amorphous InGaZnO₄ (a-InGaZnO₄), O atom (bonded to 2 In, 1 Ga and 1 Zn; 3.19 Å from the defect) at an O vacancy holding two H (charge 0; as two H on metals; the missing O was bonded to 1 In and 2 Ga; nearest metals Ga at 2.0 Å, Ga at 2.0 Å, In at 2.4 Å, Zn at 2.9 Å and Zn at 3.0 Å)
functional: DFT (r2SCAN)
remark: not checked against measurements; a learned potential made the glass; with the core hole its sign may differ
initial-state contribution to the O 1s binding energy shift from the average over O atoms in the defect-free film: -0.03 eV
initial-state chemical shift of the O 1s XPS binding energy from the same atom's defect-free value: 0.01 eV